## orthorhombic Lu₂SrO₄ (space group Pnma, No. 62)
r2SCANh results
net magnetic moment μ: 0.00 μB/atom

## monoclinic TiCrO₃ (space group Cc, No. 9)
r2SCAN+U+rVV10 results
remark: the magnetic order is undecided
maximum local moment m_max: 2.36 μB
net magnetization: 0.46 T
energy advantage of parallel spin alignment over the best alternative arrangement: -42 meV per magnetic atom